First-principles data

Calculations on monoclinic (P21/c) Hf0.5Zr0.5O2 with Ce on 6.25% of the cation sites (clamped to the polar phase's (001) plane at -1% biaxial strain, in its own lowest orientation, one quasi-random Hf15Zr15Ce2O64 cell) with DFT-LDA (remark: not checked against measurements) yield an energy relative to the polar orthorhombic Pca2_1 film of -19.2 meV per formula unit.
With GGA-PBEsol, we obtain for the band of the antisymmetric C-H stretch of CH3 bonded to Si (6 modes per cell) at the reacting site after the step O-H* + SiMe3(NMe2) → O-SiMe3* + HNMe2 on hydroxylated monoclinic HfO2(-111), with 2.3 terminal OH and 2.3 bridging OH per nm² (1.3 nm² cell) (remark: such values missed their lab check in r2SCAN+rVV10; the product may have lower forms) an intensity-weighted mean harmonic frequency of 3031 cm-1.
Calculations on the reaction O-H* + MoO2Cl2 → O-MoO2Cl* + HCl at a full inhibitor layer of trichloro(propyl)silane (bound by Si(nPr)Cl3 + H* → SiC3H7Cl2* + HCl; 2.7 per nm²) on amorphous Al2O3 with 7.2 OH/nm² (1.11 nm² supercell) with HSE06-D3(BJ)//r²SCAN+rVV10 (remark: not checked against measurements; one patch of a glass that a learned potential made; the separated products may be too high; the slab has a lower form) yield an E(separated products) − E(separated reactants) of 0.23 eV.
Calculations on a Si atom (bonded to N and 3 C) of intact adsorbed SiMe3(NMe2) on bare amorphous InGaZnO4 (coverage 0.86 per nm²) with PBEsol ΔSCF on r²SCAN+rVV10 geometries (remark: not checked against measurements; one small patch, and a learned potential made the glass) yield a Si 2p3/2 XPS chemical shift vs. Si bonded to N and 3 C in gas-phase DMATMS of 0.79 eV.
Calculations on solid Zn4(dmae)4(Me)4 (molecular solid, P42/n, 2 f.u. per primitive cell) with r²SCAN+rVV10//rev-vdW-DF2 (remark: the same calculation in rev-vdW-DF2 missed its lab check on differences between like compounds; melting and decomposition are ignored) yield a decadic logarithm of the saturation pressure p_sat in Pa at 25 °C of -8.8, a decadic logarithm of the saturation pressure p_sat in Pa at 150 °C of -1.4, a decadic logarithm of the saturation pressure p_sat in Pa at 200 °C of 0.4, a decadic logarithm of the saturation pressure p_sat in Pa at 250 °C of 2.0 and a T_sub at a vapor pressure of 1 Torr of 529 K.
Calculations on monoclinic (P21/c) HfO2 with Y on 12.5% of the cation sites and F on 6.25% of the anion sites (stress-free, one quasi-random Hf28Y4O60F4 cell) with r²SCAN+rVV10 (remark: not checked against measurements) yield a ΔE vs. Pca2_1 of -35.5 meV per formula unit.
Calculations on the band of the O-H stretch of OH bonded to Si (one mode per cell) at the reacting site after the step O-HfCl3* + N2H4 → O-HfCl2(NHNH2)* + HCl (earlier: HfCl4 binds at O-H and loses Cl as HCl) on hydroxylated α-cristobalite SiO2(101) (single silanols, 4.9 OH/nm²) (cell area 1.6 nm²) with GGA-PBEsol (remark: such values missed their lab check in r2SCAN+rVV10; the product may have lower forms) yield a ν̃_harm of 3636 cm-1.
Calculations on the reaction Si3H8(g) → SiH(SiH3)2* + H* (dissociative adsorption) at the two atoms of one dimer (bare Ge and bare Ge) on otherwise H-covered Si(001)-2×1 (2.36 nm² cell) with transition-state theory on HSE06-D3(BJ)//r²SCAN+rVV10 (remark: r2SCAN+rVV10 missed its lab check on barriers) yield a log10 r (r in s⁻¹ per free site), from the gas phase at 1 Torr and 400 °C of 2.2, a log10 r (r in s⁻¹ per free site), from the gas phase at 1 Torr and 600 °C of 1.9, a log10 r (r in s⁻¹ per free site), from the gas phase at 1 Torr and 800 °C of 1.7, a log10 r (r in s⁻¹ per free site), from the gas phase at 1 Torr and 1000 °C of 1.7, a log10 k_ads→TS (k in s⁻¹) at 400 °C of 8.6 and a log10 k_ads→TS (k in s⁻¹) at 600 °C of 9.4.
With a mean-field microkinetic model on RPBE//rev-vdW-DF2 (worse than guessing on published processes), we obtain for thermal ALD of NiSi on Ni/Si-terminated NiSi(111) from NiCp2, then Si3H8 (doses: 10 Pa for 2 s then 100 Pa for 10 s, with 5 s purges) (remark: this model missed its lab check; the model has no sink for the precursor's carbon, so any that stays limits growth; no growth of NiSi; that may be false, as this functional puts deposition too far uphill) a net Ni growth per cycle at 300 °C of 0.00 atoms/nm², a net Si growth per cycle at 300 °C of 0.00 atoms/nm², a net Ni growth per cycle at 400 °C of 0.00 atoms/nm² and a net Si growth per cycle at 400 °C of 0.00 atoms/nm².
With DD-PBE0 on HSE06 geometries, we obtain for Al_N in wurtzite AlN (charge +1, spin 3/2, about C3v symmetry, nucleus: Al with 4 N at 1.87 to 1.90 Å, 4.91 Å from the atom with the most spin, mean of 6 alike) (remark: the isotropic part lacks core polarization) an isotropic ²⁷Al HFCC of 4.07 MHz and a ²⁷Al anisotropic hyperfine constant b (A∥ = a + 2b) of 0.55 MHz.
With HSE06 on r²SCAN geometries, we obtain for a Ga atom (bonded to 5 O at 1.81 to 2.25 Å) in a-Ga2O3 (sample 1, generated by quenching, no defect introduced) (remark: such values missed their lab check; a learned potential made the glass) a C_Q (e²qQ/h) of ⁷¹Ga of 22.2 MHz.
Calculations on Ru Σ7 (0001) twist GB (hcp) with Mo (solute concentration at the boundary of 1 atom/1.33 nm²) with GGA-PBEsol (remark: only its sign in r2SCAN was checked against measurements) yield a change in ideal work of separation per segregant atom, Rice-Wang thermodynamic model, segregant at its most favourable site on either fracture surface (negative if embrittling) of -0.22 eV.
With GGA-PBEsol, we obtain for the band of the bend of SiH bonded to Cl and two Si (the lower in wavenumber of 2 such; one mode per cell) at the reacting site before the step Cl* + H* → HCl(g) (with one atom from each of two neighbouring top atoms that aren't dimerised (SiH-Cl and GeH-H); each site atom also has an outer H) on Si(001)-2×1 with adsorbed H on all spectator sites (cell area 2.4 nm²) (remark: not checked against measurements; rough, from few k-points) a per-cell infrared absorption intensity summed over x and y in the surface plane of 640 km/mol.
With a mean-field microkinetic model on RPBE//rev-vdW-DF2 (worse than guessing on published processes), we obtain for the MoF6/H2 thermal ALD process for Mo on Mo(110) (doses: 10 Pa for 2 s then 100 Pa for 10 s, with 5 s purges) (remark: this model missed its lab check) a bottom of the ALD process temperature window, scan of 50–400 °C of 225 °C and an upper edge of the ALD window within the scanned range of 50 to 400 °C of 400 °C.
With GGA-PBEsol, we obtain for polar orthorhombic (Pca21) ZrO2 with Ce on 18.8% of the cation sites (stress-free, one quasi-random Zr26Ce6O64 cell, single domain, axis 1 the long one and 3 along the polarization as counted from fluorite) (remark: not checked against measurements) an elastic constant C44 of 71 GPa, an elastic constant C55 of 65 GPa and an elastic constant C66 of 94 GPa.
With r²SCAN+rVV10, we obtain for the etch step (*Ge)2GeCl2 + Cl(g) → (*Ge)GeCl3 + *Ge• (Cl• breaking the Ge-Ge back bond; once the site has reacted with 1 Cl2) on germanium (100)-(2×1) with a single chlorine on each dimer atom (1.28 nm² surface cell) (remark: includes the strain of a crowded layer; the path was followed in a higher electronic state; without the halogen atom's spin-orbit coupling) a zero-point vibrational energy correction to the reaction energy, separated reactants to product of 0.03 eV.
With DFT-LDA, we obtain for defective BaTiO3 in the perovskite structure with 1 O vacancy and 2 Ti-site Al per 8 f.u. (minimum-energy configuration among those sampled, fully optimized, P4mm symmetry, a ≤ b ≤ c in pseudocubic notation) (remark: not checked against measurements) an a-axis lattice constant of 3.889 Å, a lattice constant b of 3.889 Å, a lattice parameter c of 4.007 Å, a V per formula unit of 60.60 Å3 and an average bond angle at the anions bridging octahedra of 173.8 °.
With HSE, we obtain for F_C in 4H-SiC (at a hexagonal (h) C lattice site, total spin moment 1 μB in the 0 charge state and 0 μB in the -1 charge state, a metastable rather than ground state in the 0 charge state) (remark: such values missed their lab check) a structural relaxation energy of the q = 0 state from the atomic positions of the q = -1 state of 0.52 eV, a S (q = 0, from the q = -1 geometry) of 9.4, an accepting-mode phonon energy ħΩ for charge state 0, along the 0/-1 configuration coordinate of 50 meV, a structural relaxation energy of the q = -1 state from the atomic positions of the q = 0 state of 0.39 eV, a S (q = -1, from the q = 0 geometry) of 6.4 and an accepting-mode phonon energy ħΩ for charge state -1, along the 0/-1 configuration coordinate of 53 meV.
With ωB97M-V//ωB97X-D3(BJ), we obtain for the gas-phase dissociation AlCl3(NHMe2)⁻ → AlCl2(NHMe2)⁻ + Cl (remark: not checked against measurements; the ion is at best metastable; a dipole-bound anion wouldn't show in this basis) a D(0 K) of 3.66 eV.
With rev-vdW-DF2//r²SCAN+rVV10, we obtain for the reaction Ti(CF3COO)3* + CF3COOH(g) → Ti(CF3COO)4* + H* (on O) at a top Ti atom (originally bonded to 5 O) on (110)-oriented rutile TiO2 with a bare surface (1.15 nm² surface cell) (remark: not checked against measurements; a state may be metastable; crowded by its periodic images; sensitive to the slab's thickness) a ΔE_rxn for the ligand-uptake step of -0.89 eV.
With G₀W₀@r²SCAN + r²SCAN+rVV10 relaxation energies, we obtain for interstitial Ni in h-BN in P63/mmc (remark: a lower state may be missing; less sure for a partly filled d or f shell; the host's gap may be too narrow; not converged with the cell's size; not checked against measurements) a transition level ε(1+/0) measured from the VBM of 3.01 eV.
Calculations on a single N-for-O substitution in an amorphous oxide with cation composition In:Ga:Zn = 1:3:2 (site: O, original bonds: O–Ga 1.85 Å, O–Ga 1.87 Å, O–Ga 1.89 Å) with HSE06 (relaxed in HSE06) (remark: a learned potential made the glass; not checked against measurements, and a related check on crystals missed; one site in one model) yield an effective electron–electron correlation energy U of -0.05 eV.
Calculations on dissociative ionization of gas-phase SbO2Cl by electron impact to give SbO2⁺ + Cl + 2e⁻ with B2GP-PLYP-D3(BJ)//ωB97X-D3(BJ) (remark: not checked against measurements; a ground state's spin is unsure) yield a thermodynamic energy threshold E_thr at 0 K of 12.85 eV.
Calculations on a pair of neutral K and Hf atoms in vacuum (lowest potential curve found, separated-atom asymptote set to zero) with scalar-relativistic ωB97M-V (remark: not checked against measurements) yield an interaction energy ΔE_int at 0.3 Å of 7896.2 eV, an interaction energy ΔE_int at 0.35 Å of 5264.5 eV, an interaction energy ΔE_int at 0.4 Å of 3627.2 eV, an interaction energy ΔE_int at 0.45 Å of 2538.9 eV, an interaction energy ΔE_int at 0.5 Å of 1812.9 eV and an interaction energy ΔE_int at 0.6 Å of 993.6 eV.
Calculations on the tetragonal (P42/nmc) phase of Hf0.5Zr0.5O2 doped with Sr on 6.25% of cation sites, with 3.12% of the O sites vacant for charge compensation (lattice-matched to the polar phase's (001) plane under -2% biaxial strain, own minimum-energy orientation, cation disorder from a single Hf15Zr15Sr2O62 SQS) with GGA-PBEsol (remark: not checked against measurements; the tetragonal cell is distorted, and is tetragonal only on average) yield a ⟨ε_∞⟩ of 5.22.
Calculations on Ge_B in zinc-blende BP in F-43m (net charge +1 per defect, number density 1 x 10^20/cm^3, scattering by free charge carriers excluded) with HSE06 (partly with r²SCAN force constants) + T-matrix and Boltzmann transport (remark: the same calculation in r2SCAN missed its lab check on dopants that give free carriers; from a small supercell, whose images affect the defect strongly) yield a mode-averaged phonon scattering rate at 1.5 THz due solely to defect-induced mass disorder of 0.15 ns⁻¹, a mode-averaged phonon scattering rate at 2 THz due solely to defect-induced mass disorder of 0.52 ns⁻¹, a mode-averaged phonon scattering rate at 3 THz due solely to defect-induced mass disorder of 3.8 ns⁻¹, a mode-averaged phonon scattering rate at 4 THz due solely to defect-induced mass disorder of 23 ns⁻¹, a mode-averaged phonon scattering rate at 6 THz due solely to defect-induced mass disorder of 250 ns⁻¹ and a mode-averaged phonon scattering rate at 8 THz due solely to defect-induced mass disorder of 85 ns⁻¹.
Calculations on the reaction SiH3* → SiH2* + H* on Si-terminated TaSi2(10-12) with optB88-vdW//rev-vdW-DF2 (remark: not checked against measurements) yield a ΔE of reaction with adsorbates at infinite separation of -0.16 eV.
With DLPNO-CCSD(T)/CBS//B3LYP-D4 plus ωB97M-V/SMD solvation, we obtain for the aqueous cleavage of the Si-H bond of Si(NH2)3-H (a cluster model of hydrogen-rich nitride or polysilazane) by water (3 additional explicit water molecules, pure water, associative pathway, not the lowest one found) (remark: this method missed its lab check) a Gibbs free energy barrier at 25 °C (largest rise from the reactants or any preceding minimum) of 110.0 kJ mol⁻¹.
Calculations on interstitial manganese (Mn_i) diffusion in ordered Hf0.5Zr0.5O2 in Pc (an ordered alloy, path: the lowest for long-range travel along one line, charge +3) with GGA-PBEsol (remark: a rival form or path lies close; the supercell may bias an open shell's anisotropy; not checked against measurements) yield a biaxial strain sensitivity of the activation energy for migration, (001) plane, tension positive of -85 meV/% and a strain derivative of the migration barrier for uniaxial stress along [100] (tensile strain positive) of -68 meV/%.
With rev-vdW-DF2, we obtain for an adlayer of IrCp on Al/Ir-terminated IrAl(110) (surface cell area 1.79 nm²) (remark: not checked against measurements) an average formation energy per adsorbate with respect to solid Ir, CH4 gas and H2 gas, 0.6 adsorbates/nm² of 5.36 eV, an average formation energy per adsorbate with respect to solid Ir, CH4 gas and H2 gas, 1.1 adsorbates/nm² of 5.45 eV, an average formation energy per adsorbate with respect to solid Ir, CH4 gas and H2 gas, 1.7 adsorbates/nm² of 5.48 eV, an average formation energy per adsorbate with respect to solid Ir, CH4 gas and H2 gas, 2.2 adsorbates/nm² of 5.51 eV, an average formation energy per adsorbate with respect to solid Ir, CH4 gas and H2 gas, 2.8 adsorbates/nm² of 5.54 eV and an average formation energy per adsorbate with respect to solid Ir, CH4 gas and H2 gas, 3.4 adsorbates/nm² of 5.60 eV.
Calculations on F on O's site in amorphous In-Ga oxide (In:Ga = 2:1) with r²SCAN (remark: a learned potential made the glass; not checked against measurements; the sites that gave a value needn't be typical) yield a site-to-site standard deviation of the oxygen vacancy filling energy (from ½F2, charge 0 → +1, E_F at the conduction band minimum) of 0.27 eV and a site-to-site standard deviation of the oxygen vacancy filling energy (from ½F2, charge +2 → +1, E_F at the conduction band minimum) of 0.42 eV.
Calculations on the gas-phase dissociative electron attachment e⁻ + SiPhF3 → SiF3⁻ + Ph with B2GP-PLYP-D3(BJ)//ωB97X-D3(BJ) (remark: not checked against measurements) yield a thermodynamic energy threshold E_thr at 0 K of 2.40 eV.